Calculated properties

[GGA-PBEsol] wurtzite CdO (space group P6_3mc), neutral Cd vacancy (V_{Cd}), calculated in a cell of 36 atoms (remark: doubtful: the moment doesn't fit the electron count, so bands are partly filled on this k-mesh): net spin magnetization integrated over the cell = 1.852 Bohr magnetons, largest local spin magnetic moment μ_spin = 0.224 Bohr magnetons
[CHGNet 0.3.0 (machine-learned potential)] (111) L12 Pd3Fe surface (space group Pm-3m), film thickness 6.6 Å: surface energy σ = 0.89 J m-2
[SevenNet-0 (machine-learned potential)] B33 ZrNi (space group Cmcm), (001) surface, 4.0 Å film: surface energy σ = 1.64 J m-2
[GGA-PBE] Cd5HgSe2Te4 (space group P3m1), I-for-Se substitution (I_{Se}) (site 2 of 2), 1 out of 6: lattice parameter along the a axis = 4.645 angstrom, length of lattice vector c = 22.57 angstrom, mean distance between the dopant and its 4 nearest neighbours = 3.142 angstrom, volumetric strain based on volume per atom = 2.741 %
[GGA-PBE] K2TaNbO6 (space group Pm), neutral O vacancy (V_{O}) (site 1 of 5), calculated in a cell of 30 atoms (remark: doubtful: the moment doesn't fit the electron count, so bands are partly filled on this k-mesh): net spin magnetization integrated over the cell = 0.500 Bohr magnetons, largest local spin magnetic moment μ_spin = 0.138 Bohr magnetons
[GGA-PBE] ScInAl4N6 (space group Cm): incompressibility = 171 GPa
[r²SCAN] AgSc, slab cut parallel to the (110) plane, slab thickness of about 7 Å: D(E) averaged from about 0.2 eV below to about 0.2 eV above E_F = 1.048 states/eV per atom
[GGA-PBEsol] C40 NbSi2 (space group P6422), (0001) surface, 17.5 Å film: theoretical band gap E_g = 0.00 eV; vs experiment: bulk NbSi2 (P6222): band gap = 0 eV (a metal, no gap)
[MACE-MPA-0 (machine-learned potential)] Ca4Te3Se (space group Pm-3m), Cl-for-Se substitution (Cl_{Se}), 1 out of 4: ΔE_sub = -0.06 eV
[GGA-PBE] (10-10) Co2NiSi6 surface (space group P-3m1), film thickness 13.2 Å: theoretical band gap E_g = 0.00 eV
[PBE+D3(BJ)] ZrSSe (space group P3m1), freestanding sheet, 2L: mean nearest-neighbour (NN) spacing = 2.598 angstrom, geometric thickness (center to center of the outermost atoms) = 8.957 angstrom, average spacing between neighboring layers = 5.905 angstrom
[MACE-MPA-0 (machine-learned potential)] Ga4AlPAs4 (space group P1), neutral As vacancy (site 3 of 4), 30-atom cell, from the pure elements (remark: doubtful): formation energy = 2.67 eV
[GGA-PBEsol] LaBiAl2O6 (space group I-42m), neutral La vacancy (V_{La}), calculated in a cell of 40 atoms (remark: doubtful: the moment doesn't fit the electron count, so bands are partly filled on this k-mesh): net spin magnetization integrated over the cell = 2.854 Bohr magnetons, largest local spin magnetic moment μ_spin = 0.154 Bohr magnetons
[r²SCAN] (100) Ru3RhCo2Al6 surface (space group P2/m), film thickness 6.2 Å (remark: doubtful: it includes the strain energy of another functional's geometry): surface energy σ = 2.53 J m-2
[HSE06@PBE] (10-10) GaN surface, film thickness 11.0 Å: theoretical band gap E_g = 2.86 eV; vs experiment: bulk GaN (hexagonal, P63mc): band gap = 3.45 eV
[GGA-PBE] Pt2GeSi, (100) film, about 7 Å thick (on the ordered crystal's own axes), with Pb for the outermost Ge: D(E) averaged from about 0.2 eV below to about 0.2 eV above E_F = 0.389 states/eV per atom
[GGA-PBE] (001) CdSbS2Cl surface (space group Pnma), film thickness 19.2 Å: mean nearest-neighbour (NN) spacing = 2.535 angstrom, slab thickness d between the centres of the outermost atoms = 17.63 angstrom, minimum distance between any two atoms = 2.369 angstrom
[revPBE] ZrTa2C3 (space group C2/m): D(E) averaged from about 0.4 eV below to about 0.4 eV above E_F = 0.289 states/eV per atom
[HSE] ZnCdGeSiO6 (space group R3), Cu-for-Cd substitution (Cu_{Cd}), 1 out of 4: theoretical highest occupied to lowest unoccupied eigenvalue gap = 2.961 eV, net spin magnetization integrated over the cell = 1 Bohr magnetons, largest local spin magnetic moment μ_spin = 0.801 Bohr magnetons
[r²SCAN+D3(BJ)] ScSbSeTe2 (space group R3m), sheet, 3 layers: cleaving energy = 0.43 J m-2
[GGA-PBE] Mn3SnN (space group R-3m): lattice parameter along the a axis = 5.559 angstrom, length of lattice vector c = 7.062 angstrom
[DFT-LDA] Ba2SrCo3O6 (space group C2) (remark: doubtful): D(E) averaged from about 0.4 eV below to about 0.4 eV above E_F = 0.658 states/eV per atom, degree of spin polarisation around E_F = -59.72 %
[GGA-PBEsol] Al2PAs (space group P-4m2), neutral P vacancy (V_{P}), 32-atom simulation cell, with respect to the elemental phases: formation energy = 4.20 eV
[PET-OMat-S (machine-learned potential)] (001) orthorhombic PtSi surface, film thickness 6.0 Å: surface energy σ = 1.24 J m-2